Crystal	Space group	System	observed	Theory	Result
Mg2Cd3S4Se	I-4m2	on the lattice of Mg2Zn3S4Se	-	PET-OMat-S (machine-learned potential)	bulk modulus 97 GPa
trigonal Hg$_{3}$Zn$_{3}$SeTe$_{5}$	P3m1	-	-	Stillinger-Weber (force field)	elastic constant C44 16.44 GPa; Poisson's ratio (Hill average) 0.340; longitudinal speed of sound in a polycrystal 3.216 km/s; transverse speed of sound in a polycrystal 1.583 km/s; elastic Debye temperature 170.6 K
orthorhombic Rh$_{5}$Al$_{3}$	Cmmm	+1% biaxial strain parallel to (010)	-	hybrid DFT (HSE06)	density of states within about 0.2 eV of the Fermi level 0.326 states/eV per atom; energy relative to the unstrained cell 3.312 meV/atom; mean in-plane stress, positive in tension 3.808 GPa
tetragonal IrPtNi$_{3}$Al$_{5}$	P4mm	-	-	SevenNet-l3i5 (machine-learned potential)	volume 13.0 Å³ per atom
orthorhombic VZr$_{2}$TaSi$_{4}$	Pmmm	at 12 GPa	-	DFT (PBEsol)	volume 14.6 Å³ per atom
Ca2VO4	Pbam	no spin	-	DFT (PBEsol)	energy relative to the ferromagnetic start 279.7 meV per V atom
tetragonal MnPt$_{3}$	P4/mmm	+0.8% biaxial strain parallel to (001)	unstrained MnPt3 (Cu3Au type, Pm-3m): saturation moment per atom 1.03 μB (77 K)	DFT (PBEsol)	net moment 0.00 μB per atom
trigonal RhAg$_{2}$Cu$_{3}$	P3m1	-	-	DFT (r2SCAN)	volume 14.0 Å³ per atom